Calculated properties

compound & space group & case & method & remark & result \\
\hline
SrHBr2 & Pm, No. 6 & - & rSCAN & - & mean electron mass 0.57 m_e \\
Al3ZnHf2 & R-3m, No. 166 & - & HSE & - & computed band gap 0.0 eV \\
HfPdCuSi2 & I-4m2 & (100) surface, 7.5 Å film & r²SCAN+D3(BJ)-ATM+SOC & - & density of states within about 0.2 eV of the Fermi level 0.352 states/eV per atom \\
AlB2-type ZrB2 & - & Al_Zr center, site fraction 1/8 & WC & - & density of states within about 0.4 eV of the Fermi level 0.102 states/eV per atom \\
CaSiO3-walstromite & - & Sn_Si center (site 1 of 3), site fraction 1/6 & WC & doubtful: it includes the strain energy of another functional's geometry & substitution energy 5.4 eV \\
NiPt2Ta & Pmmn, No. 59 & (100) surface, film thickness 4.4 Å & GGA-PBEsol & doubtful: the cell's symmetry or starting geometry may have kept it from a lower structure & density of states within about 0.2 eV of the Fermi level 1.183 states/eV per atom \\
PtCoRuTa & Pmmm, No. 47 & Zn_Co center, site fraction 1/8 & GGA-PBEsol & - & density of states within about 0.4 eV of the Fermi level 0.720 states/eV per atom \\
V6AuSi & Pm-3 & - & GGA-PBEsol & - & density of states within about 0.4 eV of the Fermi level 1.303 states/eV per atom; spin polarisation near the Fermi level -1.33 %; largest spin moment on one atom 0.147 μB \\